{"formula": "CdZn3Se3Te", "sg": "R3m", "xc": "HSE06 hybrid DFT", "calculated band gap [eV]": 1.43}